Relaxed structures from a DFT study of these cases:
- an O vacancy with added Se near the interface of amorphous SiO2 on amorphous InGaZnO4
- an O vacancy near the interface of amorphous SiO2 on amorphous InGaZnO4

They can include metastable forms and reference structures, such as a clean host or a free molecule. Learned potentials proposed many of the starting structures, and made any amorphous part.

A periodic cell (Ga20In20O149SeSi35Zn20), relaxed in r2SCAN:
245
Lattice="11 0 0 0 11 0 0 0 26.3236" pbc="T T T"
O 6.889 4.506 0.014
Si 9.333 10.009 0.116
O 4.766 10.252 0.098
O 7.636 9.908 0.168
O 9.781 0.487 0.41
O 6.745 1.845 0.369
O 1.559 7.435 0.528
Zn 8.871 2.09 0.606
O 4.65 3.701 0.583
Zn 0.458 5.735 0.642
Ga 6.319 0.118 0.725
O 2.175 2.456 0.755
O 2.128 10.389 0.826
In 5.403 5.76 0.908
O 9.544 5.974 1.002
O 6.621 7.447 1.176
O 10.006 8.988 1.213
In 8.622 7.517 1.895
Ga 0.983 8.657 1.933
Zn 3.037 3.829 1.998
In 1.973 0.951 2.23
O 9.132 3.117 2.199
O 1.119 4.673 2.226
O 6.147 10.742 2.492
O 4.363 5.351 2.683
Zn 4.7 9.319 2.659
O 2.782 8.397 2.838
Ga 10.758 3.527 2.897
O 6.105 2.779 3.101
O 0.067 7.386 3.086
O 0.836 10.197 3.151
O 3.605 10.877 3.323
O 0.568 1.963 3.422
Zn 7.973 2.366 3.518
O 3.248 2.493 3.476
Ga 5.644 4.438 3.732
Zn 3.766 6.947 3.745
O 8.238 8.454 3.703
Zn 7.495 10.208 3.845
O 7.098 5.554 3.948
In 5.137 1.165 3.983
Zn 0.874 5.818 3.98
O 8.713 0.667 4.228
O 5.242 8.175 4.189
Ga 2.352 9.779 4.171
O 10.41 4.436 4.515
In 10.769 0.478 4.696
In 10.048 8.064 4.775
Zn 6.915 7.341 4.862
O 2.559 6.06 4.979
Ga 2.68 2.157 5.207
O 6.27 10.854 5.268
O 1.908 0.493 5.442
O 4.889 4.458 5.414
O 7.423 2.88 5.456
In 8.367 4.815 5.491
O 2.908 8.941 5.694
O 10.925 9.637 5.714
O 8.739 6.851 5.886
Zn 5.082 9.357 5.903
O 4.401 1.842 5.955
O 0.354 6.861 6.05
Zn 10.962 3.484 6.232
O 1.977 3.502 6.333
Ga 3.338 4.897 6.314
In 8.04 1.039 6.378
O 10.218 1.685 6.378
Ga 2.07 7.442 6.454
Ga 5.796 3.316 6.633
O 6.283 7.996 6.799
O 9.639 4.579 7.227
O 8.531 10.157 7.161
In 2.203 10.399 7.282
O 6.914 4.649 7.356
O 3.366 6.399 7.432
Ga 10.166 6.404 7.417
Zn 10.345 9.587 7.57
O 4.366 10.178 7.633
O 6.304 1.702 7.673
Ga 4.604 0.998 7.76
O 4.125 3.82 7.883
Ga 7.577 8.764 7.859
Zn 5.259 6.901 8.043
O 1.592 8.478 8.015
O 2.837 1.263 8.306
Zn 10.491 1.507 8.406
O 9.097 7.692 8.413
O 0.501 10.845 8.435
Ga 2.446 3.043 8.468
Ga 8.147 3.921 8.534
O 8.612 2.076 8.583
O 0.567 5.992 8.703
O 0.623 3.114 8.871
In 2.315 7.034 9.437
O 4.278 7.905 9.482
O 6.982 9.556 9.451
Ga 6.918 1.528 9.569
O 6.558 6.684 9.595
O 5.1 0.874 9.818
Zn 4.907 4.105 9.752
Ga 10.934 4.59 9.767
O 9.092 5.014 9.753
O 6.724 3.412 9.899
In 4.845 9.798 9.89
Ga 8.366 6.715 9.976
Zn 0.971 9.896 10.174
O 3.137 3.218 10.299
O 3.877 5.676 10.487
O 10.306 10.789 10.656
O 2.873 10.267 10.835
In 8.487 9.846 10.9
In 3.07 1.296 10.991
Ga 5.217 6.912 10.987
O 7.753 0.963 11.148
O 1.401 8.144 11.07
O 9.225 7.751 11.209
O 0.749 5.184 11.322
O 9.783 2.966 11.478
Zn 2.719 4.573 11.694
Ga 10.436 1.247 11.809
In 7.719 3.159 11.872
O 1.2 1.728 11.976
O 4.808 8.521 12.014
In 0.069 7.055 12.306
O 5.691 2.718 12.444
Se 7.08 5.74 12.424
O 7.456 9.471 12.662
Zn 10.922 4.039 12.788
In 2.676 8.96 12.751
O 3.548 1.287 13.047
O 9.77 0.145 13.226
O 4.028 5.425 13.207
Zn 7.769 0.423 13.251
Zn 8.303 7.835 13.369
Si 5.066 1.65 13.539
O 1.931 6.985 13.536
Ga 5.724 9.29 13.529
O 5.853 0.221 13.574
O 1.878 4.246 13.618
O 10.106 5.657 13.642
O 10.168 8.491 13.59
O 1.207 10.208 13.659
O 8.09 2.278 13.893
In 1.762 1.965 14.022
Si 10.647 9.982 14.019
O 10.718 2.63 14.146
Si 2.675 5.633 14.09
In 5.564 4.351 14.163
O 3.992 9.307 14.467
O 6.621 8.055 14.621
O 4.995 2.514 14.883
Si 9.304 2.622 14.934
Si 9.658 5.557 15.207
O 8.974 4.119 15.475
O 8.565 6.721 15.532
O 3.103 5.704 15.646
O 10.212 10.169 15.579
O 6.142 5.547 15.652
Si 6.931 6.916 15.748
O 2.024 2.067 15.986
Si 3.967 9.74 16.059
O 9.44 1.624 16.193
O 10.966 5.681 16.152
O 5.276 10.656 16.264
O 2.651 10.561 16.492
Si 9.354 0.063 16.614
O 7.775 10.72 16.599
O 4.133 8.483 17.047
Si 2.402 1.047 17.145
O 4.312 3.82 17.095
Si 3.427 5.156 17.14
O 6.586 7.494 17.22
Si 6.391 0.216 17.276
O 6.242 1.83 17.387
Si 0.454 5.501 17.677
O 1.954 4.891 17.785
Si 4.899 2.576 17.932
Si 5.129 7.559 17.931
O 3.729 1.462 17.995
O 4.289 6.184 18.05
O 9.916 10.788 18.098
O 1.226 1.002 18.247
O 0.479 6.991 18.322
O 10.426 4.557 18.505
O 6.246 10.61 18.777
Si 10.862 0.714 19.026
O 9.992 2.055 19.304
O 5.308 3.121 19.409
O 5.523 8.149 19.396
O 2.509 8.137 19.653
Si 10.252 3.568 19.772
Si 1.077 7.376 19.76
Si 5.712 9.668 19.964
O 0.214 10.996 20.421
O 3.074 3.98 20.46
O 0.061 8.365 20.537
O 4.208 10.022 20.472
O 1.306 6.028 20.613
O 0.595 3.521 20.66
Si 4.662 3.855 20.675
O 9.048 4.094 20.742
O 5.194 5.377 20.863
Si 3.229 8.829 20.943
Si 1.724 4.556 21.103
Si 0.501 9.712 21.34
O 6.637 9.791 21.28
O 3.971 7.654 21.802
O 2.051 9.541 21.791
O 4.962 3.008 22.019
Si 4.951 6.399 22.092
Si 8.794 3.914 22.326
O 6.427 6.925 22.453
O 7.535 2.948 22.578
O 1.873 4.656 22.707
O 10.687 9.864 22.701
Si 6.642 10.329 22.827
O 5.982 0.804 22.926
O 8.843 7.99 22.862
Si 6.072 2.402 23.015
O 10.153 3.394 23.028
O 8.485 5.351 23.085
O 8.21 10.537 23.215
O 4.33 5.521 23.335
Si 7.799 6.834 23.255
Si 9.353 9.429 23.446
Si 2.882 5.017 23.903
O 5.946 9.316 23.855
O 5.742 2.891 24.526
Si 10.576 3.388 24.601
O 2.329 6.317 24.715
O 0.742 2.296 24.845
O 2.949 3.666 24.814
O 7.539 6.886 24.866
O 9.7 9.323 25.014
O 3.011 0.884 25.146
O 2.843 9.046 25.087
O 10.916 4.873 25.208
O 9.137 3.118 25.34
Si 2.252 2.324 25.456
In 8.712 5.219 25.633
Si 2.744 7.531 25.705
In 6.157 8.42 25.654
Si 3.169 10.432 25.91
Si 5.954 3.17 26.101
O 4.298 7.222 26.175

A periodic cell (Ga20In20O149SeSi35Zn20, charge +1, net moment 1 μB), relaxed in r2SCAN:
245
Lattice="11 0 0 0 11 0 0 0 26.3236" pbc="T T T"
Si 9.339 10.034 0.117
O 4.763 10.248 0.123
O 7.642 9.918 0.188
O 9.781 0.507 0.441
O 6.745 1.855 0.355
O 1.579 7.44 0.525
Zn 8.868 2.111 0.614
O 4.66 3.704 0.576
Zn 0.466 5.753 0.644
Ga 6.32 0.131 0.728
O 2.183 2.469 0.769
O 2.114 10.387 0.835
In 5.413 5.758 0.89
O 9.551 5.982 1.016
O 6.625 7.447 1.176
O 10.025 9.001 1.198
In 8.626 7.544 1.876
Ga 0.991 8.692 1.905
Zn 3.044 3.847 1.998
In 1.954 0.969 2.232
O 9.13 3.146 2.209
O 1.123 4.695 2.238
O 6.135 10.779 2.501
Zn 4.688 9.356 2.646
O 4.369 5.373 2.677
O 2.788 8.427 2.834
Ga 10.754 3.562 2.906
O 6.101 2.809 3.122
O 0.085 7.42 3.078
O 0.825 10.223 3.162
O 3.588 10.912 3.331
O 0.569 2 3.437
Zn 7.962 2.409 3.522
O 3.251 2.529 3.494
Ga 5.638 4.47 3.746
Zn 3.77 6.972 3.73
O 8.238 8.488 3.69
Zn 7.485 10.241 3.843
In 5.12 1.197 3.991
O 7.093 5.584 3.966
Zn 0.886 5.852 3.965
O 8.69 0.713 4.241
O 5.236 8.215 4.194
Ga 2.345 9.796 4.163
O 10.409 4.472 4.532
In 10.752 0.525 4.7
Zn 6.912 7.379 4.843
In 10.056 8.101 4.75
O 2.559 6.101 4.98
Ga 2.665 2.19 5.211
O 6.26 10.887 5.282
O 4.883 4.5 5.431
O 1.883 0.537 5.463
O 7.403 2.951 5.492
In 8.374 4.859 5.494
O 2.894 8.984 5.7
O 10.874 9.688 5.719
O 8.744 6.899 5.885
Zn 5.072 9.371 5.906
O 4.384 1.876 5.977
O 0.357 6.92 6.051
Zn 10.938 3.524 6.254
Ga 3.321 4.936 6.308
In 7.996 1.085 6.368
O 10.174 1.728 6.393
O 1.967 3.533 6.356
Ga 2.072 7.482 6.467
Ga 5.782 3.373 6.661
O 6.267 7.996 6.818
O 8.476 10.231 7.215
O 9.609 4.631 7.253
In 2.196 10.439 7.284
O 6.858 4.718 7.44
O 3.357 6.421 7.444
Ga 10.151 6.461 7.394
Zn 10.297 9.707 7.554
O 4.366 10.214 7.634
O 6.298 1.766 7.702
Ga 4.607 1.037 7.763
O 4.116 3.863 7.904
Ga 7.555 8.797 7.851
O 1.619 8.527 8.041
Zn 5.318 6.817 8.056
O 2.839 1.295 8.352
Zn 10.456 1.559 8.406
Ga 2.428 3.087 8.444
O 9.067 7.724 8.414
O 0.493 10.906 8.431
Ga 8.1 3.97 8.6
O 8.589 2.139 8.653
O 0.541 6.055 8.698
O 0.604 3.155 8.857
In 2.323 7.051 9.433
O 4.315 7.873 9.474
O 6.953 9.488 9.484
Ga 6.91 1.573 9.615
Ga 10.912 4.641 9.73
O 6.561 6.603 9.7
O 5.105 0.877 9.825
Zn 4.871 4.13 9.784
O 9.071 5.043 9.802
In 4.826 9.798 9.838
O 6.68 3.436 10.019
Ga 8.387 6.764 9.951
Zn 0.918 9.87 10.124
O 3.109 3.237 10.298
O 3.823 5.69 10.579
O 10.238 10.765 10.613
O 2.847 10.235 10.766
In 2.998 1.277 10.864
In 8.431 9.843 10.925
Ga 5.171 6.932 11.011
O 1.383 8.155 11.062
O 7.709 0.964 11.209
O 9.214 7.739 11.248
O 0.715 5.168 11.302
O 9.691 2.97 11.552
Ga 10.338 1.245 11.743
Zn 2.659 4.539 11.709
O 1.133 1.663 11.893
In 7.636 3.135 12.025
O 4.796 8.527 12.022
In 0.099 7.021 12.288
Se 7.019 5.798 12.477
O 5.63 2.741 12.708
In 2.694 9.008 12.705
O 7.483 9.432 12.721
Zn 10.975 3.984 12.801
O 3.506 1.114 12.915
O 9.766 0.112 13.206
Zn 7.772 0.387 13.333
O 4.136 5.456 13.362
Zn 8.378 7.82 13.361
O 5.851 0.14 13.55
O 1.989 7.066 13.506
Ga 5.731 9.227 13.541
Si 4.959 1.487 13.552
O 1.908 4.35 13.569
O 10.144 5.638 13.626
O 10.248 8.475 13.592
O 1.214 10.288 13.707
In 1.646 1.516 13.959
O 8.095 2.224 13.996
Si 10.637 9.978 14.028
O 10.755 2.561 14.129
Si 2.695 5.71 14.079
In 5.123 4.058 14.543
O 3.986 9.315 14.465
O 6.611 8.025 14.672
O 4.697 2.141 14.994
Si 9.366 2.594 14.963
O 6.529 5.349 15.083
Si 9.728 5.543 15.195
O 9.08 4.099 15.492
O 8.648 6.732 15.516
Si 6.997 6.78 15.627
O 10.213 10.156 15.583
O 3.064 5.76 15.675
O 1.93 1.929 15.887
O 0.027 5.681 16.145
Si 4 9.699 16.067
O 9.521 1.618 16.238
O 5.307 10.61 16.291
Si 9.384 0.059 16.638
O 2.694 10.502 16.56
O 7.799 10.748 16.584
O 4.41 3.908 16.913
O 4.212 8.391 16.977
Si 2.378 1.019 17.112
Si 3.364 5.159 17.149
O 6.491 7.014 17.134
Si 6.414 0.231 17.269
O 6.24 1.851 17.333
Si 0.458 5.449 17.68
Si 4.901 2.621 17.845
O 1.933 4.749 17.773
O 3.687 1.577 17.909
Si 5.132 7.445 17.905
O 4.172 6.154 18.129
O 9.932 10.756 18.119
O 1.234 0.984 18.246
O 0.549 6.936 18.315
O 10.402 4.54 18.499
O 6.299 10.659 18.782
Si 10.874 0.701 19.039
O 9.996 2.038 19.305
O 5.272 3.227 19.296
O 5.654 8.142 19.273
O 2.547 8.102 19.638
Si 10.251 3.551 19.777
Si 1.112 7.354 19.76
Si 5.767 9.645 19.915
O 4.248 9.977 20.381
O 0.233 10.999 20.437
O 3.086 3.99 20.476
O 0.1 8.368 20.507
O 0.608 3.512 20.642
Si 4.679 3.88 20.638
O 1.317 6.021 20.638
O 9.058 4.082 20.753
O 5.222 5.395 20.842
Si 3.264 8.817 20.914
Si 1.727 4.543 21.119
Si 0.538 9.702 21.333
O 6.653 9.742 21.257
O 4.024 7.663 21.78
O 2.098 9.546 21.757
O 5.031 2.991 21.936
Si 4.976 6.393 22.09
Si 8.819 3.911 22.343
O 6.447 6.907 22.476
O 7.569 2.94 22.606
O 1.863 4.629 22.722
O 10.74 9.825 22.706
Si 6.677 10.318 22.795
O 6.007 0.79 22.874
O 8.868 7.988 22.863
Si 6.095 2.387 22.986
O 10.183 3.398 23.037
O 8.51 5.35 23.1
O 8.251 10.542 23.148
O 4.325 5.502 23.306
Si 7.827 6.834 23.267
Si 9.381 9.432 23.431
Si 2.882 5.013 23.902
O 5.995 9.325 23.852
O 5.719 2.862 24.495
Si 10.596 3.392 24.612
O 2.342 6.327 24.699
O 2.958 3.673 24.827
O 0.754 2.294 24.861
O 7.573 6.902 24.878
O 9.697 9.366 25.007
O 2.85 9.055 25.089
O 3.023 0.89 25.171
O 10.935 4.877 25.222
O 9.153 3.125 25.346
Si 2.263 2.331 25.469
In 8.729 5.223 25.64
Si 2.757 7.534 25.696
In 6.174 8.425 25.651
Si 3.169 10.433 25.924
Si 5.949 3.17 26.066
O 4.314 7.224 26.158
O 6.883 4.51 26.282

A periodic cell (Ga20In20O149SeSi35Zn20, charge +4), relaxed in r2SCAN:
245
Lattice="11 0 0 0 11 0 0 0 26.3236" pbc="T T T"
Si 9.368 10.065 0.135
O 4.698 10.263 0.248
O 7.675 9.997 0.281
O 6.785 1.888 0.402
Zn 8.924 2.072 0.385
O 9.913 0.509 0.512
Zn 0.526 5.796 0.49
O 1.657 7.441 0.526
O 4.709 3.706 0.623
Ga 6.291 0.162 0.741
O 2.162 2.469 0.716
O 1.998 10.304 0.731
In 5.483 5.787 0.941
O 9.625 5.982 1.012
O 6.738 7.45 1.147
O 10.078 9.002 1.164
Ga 0.979 8.728 1.837
Zn 3.071 3.836 1.937
In 8.706 7.559 1.884
In 1.651 0.914 1.996
O 9.232 3.161 1.987
O 1.18 4.757 2.131
O 6.05 10.942 2.54
Zn 4.531 9.566 2.555
Ga 10.805 3.643 2.742
O 4.358 5.497 2.693
O 2.723 8.582 2.84
Zn 7.984 2.401 3.134
O 0.034 7.498 3.076
O 0.689 10.299 3.132
O 3.401 0.155 3.234
O 0.633 2.116 3.401
O 6.234 2.936 3.492
O 3.426 2.897 3.627
Zn 3.733 7.122 3.696
O 8.219 8.618 3.653
Zn 0.94 5.939 3.771
Zn 7.398 10.342 3.85
Ga 5.502 4.577 3.852
O 6.997 5.715 3.89
In 5.013 1.326 3.999
Ga 2.245 9.984 4.142
O 8.57 0.914 4.23
O 5.168 8.416 4.167
O 10.416 4.537 4.38
In 10.653 0.672 4.626
In 10.025 8.215 4.747
Zn 6.848 7.52 4.772
O 2.469 6.244 4.936
Ga 2.572 2.278 5.131
In 8.485 5.021 5.151
O 6.204 0.048 5.309
O 1.758 0.638 5.436
O 4.853 4.768 5.584
O 2.71 9.119 5.685
O 10.681 9.872 5.712
O 8.671 7.007 5.84
Zn 5.02 9.451 5.895
O 4.245 1.95 5.991
Zn 10.877 3.579 6.147
O 0.264 7.087 6.136
O 7.415 3.441 6.162
Ga 3.132 5.03 6.244
In 7.801 1.276 6.347
O 1.848 3.609 6.298
O 10.053 1.811 6.373
Ga 1.978 7.617 6.481
O 6.168 8.012 6.815
Ga 5.587 3.638 6.893
O 9.557 4.758 7.083
O 8.164 10.356 7.323
In 2.037 10.529 7.28
O 3.191 6.497 7.428
Ga 10.075 6.551 7.423
Zn 10.013 10.223 7.438
O 4.279 10.203 7.586
Ga 4.492 1.032 7.692
O 6.08 1.958 7.752
O 3.914 3.994 7.934
Zn 5.215 6.668 7.886
Ga 7.447 8.777 7.881
Ga 8.104 3.995 8.121
O 6.429 5.009 8.092
O 1.628 8.625 8.165
O 2.725 1.313 8.313
Zn 10.331 1.736 8.42
Ga 2.335 3.106 8.447
O 0.323 0.031 8.487
O 8.791 7.536 8.503
O 8.421 2.185 8.557
O 0.392 6.161 8.821
O 0.524 3.242 8.853
In 2.333 7.032 9.434
O 4.537 7.641 9.52
Ga 6.712 1.691 9.578
O 8.936 4.819 9.646
O 6.912 9.151 9.632
O 4.999 0.76 9.725
Zn 4.802 4.198 9.814
Ga 10.811 4.687 9.755
In 4.775 9.682 9.768
Ga 8.192 6.488 9.877
Zn 0.808 9.652 9.961
O 3.046 3.138 10.283
O 6.431 3.359 10.362
O 2.701 10.117 10.537
O 3.624 5.66 10.645
In 2.984 1.148 10.74
O 10.201 10.466 10.833
In 8.2 9.98 11.024
O 7.469 0.899 11.092
O 6.731 6.389 11.11
O 1.353 8.029 11.109
O 0.631 4.969 11.438
Ga 4.862 6.945 11.355
O 9.658 2.628 11.529
O 9.161 6.803 11.49
Zn 2.541 4.364 11.673
Ga 10.49 1 11.865
O 4.8 8.801 11.947
O 1.251 1.573 12.079
In 7.597 2.817 12.074
Se 7.938 5.913 12.52
In 0.254 6.892 12.471
O 3.731 0.519 12.605
In 2.739 9.236 12.631
Zn 10.73 3.775 12.677
O 7.572 9.406 12.917
O 5.647 2.598 13.013
O 4.621 6.45 13.153
O 9.849 0.086 13.429
Si 4.867 1.227 13.516
O 2.97 4.497 13.553
O 2.085 7.132 13.571
O 10.328 8.425 13.618
Ga 5.706 9.171 13.607
O 9.983 5.501 13.652
O 1.294 10.264 13.837
O 5.954 0.083 13.866
Si 3.261 6.092 13.949
Zn 7.876 0.247 13.95
Zn 8.462 8.1 14.049
O 8.255 2.168 14.062
In 1.809 1.467 14.155
O 10.924 2.709 14.227
Si 10.741 9.907 14.153
O 3.996 9.241 14.526
In 4.862 3.843 14.607
O 3.957 1.909 14.701
O 6.431 5.135 14.828
O 6.558 7.923 14.759
Si 9.518 2.557 15.044
Si 9.671 5.441 15.28
O 8.51 6.575 15.522
O 3.61 5.873 15.561
Si 6.822 6.514 15.558
O 9.113 3.998 15.674
O 10.216 9.943 15.693
O 1.602 1.683 16.131
O 10.998 5.788 16.091
Si 4.021 9.586 16.14
O 9.713 1.494 16.226
O 5.324 10.496 16.379
O 7.835 10.796 16.435
O 2.724 10.38 16.652
Si 9.449 10.978 16.693
O 4.435 3.82 16.828
O 4.261 8.268 17.018
Si 3.5 5.191 17.06
O 6.395 6.677 17.088
O 6.179 1.797 17.241
Si 6.456 0.183 17.259
Si 2.32 0.843 17.278
O 1.998 4.809 17.446
Si 0.526 5.496 17.599
O 3.647 1.547 17.924
Si 4.878 2.56 17.865
Si 5.18 7.327 17.95
O 4.189 6.058 18.222
O 9.875 10.703 18.201
O 0.637 6.951 18.277
O 10.533 4.528 18.416
O 1.312 0.657 18.518
O 6.503 10.625 18.77
Si 10.839 0.62 19.158
O 10.075 2.043 19.215
O 5.832 8.093 19.216
O 5.289 3.219 19.268
O 2.618 8.093 19.591
Si 10.33 3.552 19.704
Si 1.182 7.358 19.738
Si 5.898 9.602 19.882
O 4.356 9.948 20.237
O 3.133 4.007 20.448
O 0.183 8.376 20.493
O 0.668 3.502 20.593
Si 4.722 3.895 20.628
O 9.11 4.086 20.641
O 1.363 6.013 20.599
O -0.001 10.99 20.622
O 5.283 5.405 20.824
Si 3.332 8.854 20.838
Si 1.769 4.542 21.099
O 6.705 9.713 21.265
Si 0.579 9.689 21.376
O 2.182 9.657 21.637
O 4.072 7.702 21.732
O 5.065 3.005 21.928
Si 5.012 6.423 22.058
Si 8.859 3.945 22.234
O 7.611 2.982 22.535
O 6.463 6.96 22.479
O 1.898 4.625 22.706
O 6.103 0.816 22.841
O 8.897 8.013 22.838
O 10.91 9.672 22.828
Si 6.795 10.355 22.775
O 10.234 3.436 22.921
Si 6.159 2.414 22.959
O 8.554 5.38 22.975
O 8.39 10.585 23.036
Si 7.873 6.841 23.21
O 4.354 5.526 23.267
Si 9.449 9.432 23.416
Si 2.937 4.999 23.874
O 6.147 9.423 23.916
O 5.8 2.868 24.494
Si 10.623 3.432 24.491
O 2.404 6.274 24.741
O 0.77 2.327 24.79
O 3.028 3.643 24.79
O 7.64 6.874 24.833
O 2.927 9.02 25.049
O 9.631 9.403 25.017
O 10.938 4.907 25.138
O 3.009 0.862 25.159
O 9.162 3.154 25.201
Si 2.275 2.327 25.403
In 8.762 5.236 25.634
In 6.297 8.399 25.634
Si 2.842 7.511 25.691
Si 3.152 10.401 25.893
Si 5.986 3.197 26.065
O 4.4 7.231 26.162
O 6.923 4.526 26.31

A periodic cell (Ga20In20O149SeSi35Zn20, charge +3, net moment 1 μB), relaxed in r2SCAN:
245
Lattice="11 0 0 0 11 0 0 0 26.3236" pbc="T T T"
O 4.736 10.211 0.134
Si 9.331 10.027 0.165
O 7.637 9.887 0.26
O 6.741 1.827 0.355
O 9.783 0.491 0.535
Zn 8.868 2.095 0.52
O 1.577 7.412 0.498
O 4.663 3.659 0.565
Zn 0.435 5.758 0.617
Ga 6.293 0.104 0.731
O 2.168 2.422 0.758
O 2.076 10.322 0.818
In 5.386 5.722 0.871
O 9.516 5.987 1.002
O 6.524 7.46 1.181
O 10.024 8.976 1.225
In 8.528 7.56 1.774
Ga 0.998 8.68 1.846
Zn 3.043 3.793 1.96
O 9.134 3.163 2.134
In 1.911 0.915 2.201
O 1.117 4.654 2.193
O 6.083 10.781 2.515
Zn 4.664 9.338 2.627
O 4.333 5.335 2.67
Ga 10.771 3.511 2.841
O 2.821 8.406 2.812
O 0.168 7.374 3.04
O 6.083 2.776 3.19
O 0.79 10.164 3.167
Zn 7.917 2.308 3.29
O 3.533 10.9 3.338
O 0.535 1.945 3.408
O 3.217 2.528 3.509
O 8.205 8.484 3.626
Zn 3.77 6.946 3.716
Ga 5.575 4.439 3.765
Zn 7.446 10.227 3.832
O 7.033 5.57 3.855
Zn 0.949 5.804 3.875
In 5.054 1.174 4.019
Ga 2.318 9.746 4.141
O 8.611 0.76 4.212
O 5.214 8.21 4.246
O 10.454 4.405 4.502
In 10.06 8.078 4.607
In 10.686 0.511 4.686
Zn 6.9 7.353 4.782
O 2.54 6.09 4.975
Ga 2.583 2.136 5.199
In 8.459 4.782 5.169
O 6.243 10.883 5.301
O 1.773 0.503 5.484
O 4.854 4.55 5.473
O 7.303 3.11 5.671
O 8.721 6.816 5.705
O 2.788 8.967 5.716
O 10.626 9.68 5.685
Zn 5.083 9.322 5.932
O 4.291 1.828 5.973
O 0.327 6.89 6.035
In 7.878 1.139 6.317
Zn 10.845 3.485 6.317
Ga 3.228 4.893 6.288
O 10.05 1.714 6.386
O 1.876 3.493 6.352
Ga 2.022 7.458 6.475
Ga 5.726 3.486 6.764
O 6.28 7.942 6.89
O 9.392 4.636 7.198
Ga 9.984 6.412 7.161
In 2.141 10.406 7.303
O 8.298 10.393 7.433
O 3.225 6.36 7.478
Zn 10.122 9.706 7.511
O 4.354 10.142 7.621
Ga 4.593 0.976 7.715
O 6.227 1.843 7.708
O 6.484 4.917 7.85
O 4.006 3.853 7.887
Ga 7.489 8.831 7.933
Zn 5.298 6.62 7.978
O 1.618 8.474 8.105
O 9.172 7.838 8.221
O 2.812 1.239 8.332
Zn 10.314 1.504 8.391
Ga 2.367 3.025 8.4
O 0.374 10.857 8.377
O 8.524 2.279 8.728
Ga 7.976 4.103 8.666
O 0.536 3.129 8.816
O 0.197 6.109 8.969
In 2.325 6.999 9.449
O 4.533 7.644 9.529
Ga 6.877 1.584 9.601
O 6.993 9.241 9.657
O 5.135 0.76 9.752
Zn 4.811 4.181 9.756
Ga 9.638 6.871 9.765
In 4.866 9.666 9.825
O 9.001 5.098 9.897
Ga 10.745 4.32 9.979
Zn 0.876 9.76 10.028
O 6.58 3.399 10.121
O 3.087 3.154 10.247
O 2.777 10.169 10.51
O 3.583 5.643 10.61
In 3.069 1.18 10.734
O 10.317 10.778 10.706
O 6.449 6.135 11.038
In 8.476 9.839 11.002
O 1.46 8.112 11.104
O 7.66 0.948 11.229
O 9.533 7.86 11.227
O 9.848 2.927 11.407
O 0.677 5.066 11.448
Ga 4.783 6.933 11.379
Zn 2.532 4.357 11.664
Ga 10.576 1.225 11.824
In 7.645 3.026 12.012
O 4.798 8.797 11.969
O 1.356 1.725 12.083
Se 7.494 5.717 12.37
In 0.228 7.09 12.466
O 3.779 0.532 12.59
In 2.768 9.303 12.652
Zn 10.835 3.983 12.832
O 7.566 9.469 12.843
O 5.614 2.674 12.896
O 4.517 6.396 13.168
O 9.892 0.193 13.301
Zn 7.872 0.397 13.453
Si 4.894 1.298 13.478
O 2.831 4.519 13.58
O 2.041 7.229 13.607
Ga 5.729 9.272 13.592
O 10.136 5.654 13.65
O 10.339 8.549 13.725
O 1.311 10.38 13.813
O 5.988 0.175 13.869
O 8.267 2.262 13.941
Zn 8.456 8.091 13.861
Si 3.146 6.12 13.971
Si 10.745 10.059 14.142
In 1.836 1.554 14.165
O 10.901 2.702 14.207
In 4.824 3.935 14.532
O 4.005 9.335 14.521
O 6.535 7.932 14.628
O 3.982 1.985 14.659
O 6.382 5.167 14.936
Si 9.467 2.631 14.998
Si 9.698 5.558 15.224
O 8.497 6.661 15.412
O 9.102 4.11 15.545
Si 6.815 6.597 15.521
O 3.516 5.912 15.572
O 10.265 10.186 15.677
O 1.618 1.797 16.14
Si 3.999 9.664 16.137
O 10.957 5.856 16.155
O 9.568 1.643 16.25
O 5.318 10.539 16.398
O 2.705 10.473 16.64
O 7.827 10.795 16.569
Si 9.413 0.102 16.706
O 4.397 3.861 16.806
O 6.412 6.858 17.047
O 4.189 8.329 17.009
Si 3.469 5.226 17.064
O 6.177 1.853 17.222
Si 6.44 0.235 17.29
Si 2.316 0.935 17.284
O 1.973 4.856 17.5
Si 0.496 5.538 17.645
Si 4.881 2.622 17.838
O 3.659 1.599 17.931
Si 5.155 7.41 17.916
O 4.213 6.103 18.186
O 9.913 10.79 18.19
O 0.623 6.988 18.33
O 1.316 0.787 18.536
O 10.501 4.568 18.463
O 6.399 10.729 18.824
Si 10.846 0.686 19.176
O 5.304 3.289 19.237
O 5.777 8.165 19.202
O 10.029 2.082 19.28
O 2.618 8.112 19.655
Si 10.3 3.593 19.751
Si 1.18 7.376 19.787
Si 5.861 9.651 19.907
O 4.338 9.974 20.35
O 3.119 3.993 20.416
O 0.173 8.384 20.541
O 0.028 0.011 20.619
O 0.651 3.511 20.613
Si 4.71 3.911 20.608
O 1.37 6.019 20.63
O 9.113 4.152 20.719
O 5.229 5.429 20.841
Si 3.319 8.863 20.918
Si 1.771 4.535 21.096
O 6.734 9.71 21.255
Si 0.562 9.71 21.405
O 2.157 9.657 21.708
O 4.05 7.703 21.808
O 5.068 3 21.889
Si 4.983 6.412 22.104
Si 8.852 3.95 22.305
O 7.601 2.978 22.547
O 6.453 6.92 22.5
O 1.906 4.576 22.697
O 6.088 0.803 22.808
O 10.862 9.704 22.838
Si 6.768 10.335 22.774
Si 6.141 2.4 22.937
O 8.881 7.99 22.897
O 10.216 3.425 22.994
O 8.527 5.363 23.107
O 8.348 10.559 23.112
O 4.337 5.5 23.308
Si 7.835 6.843 23.285
Si 9.428 9.419 23.467
Si 2.898 4.981 23.889
O 6.076 9.382 23.863
O 5.758 2.846 24.461
Si 10.599 3.384 24.571
O 2.315 6.287 24.669
O 0.746 2.278 24.842
O 2.966 3.643 24.825
O 7.565 6.895 24.898
O 2.846 9.02 25.06
O 9.671 9.373 25.056
O 3.002 0.85 25.169
O 10.918 4.855 25.223
O 9.138 3.1 25.27
Si 2.254 2.301 25.451
In 8.721 5.197 25.614
In 6.135 8.409 25.623
Si 2.745 7.494 25.655
Si 3.146 10.39 25.907
Si 5.954 3.144 26.039
O 4.3 7.175 26.107
O 6.881 4.484 26.286
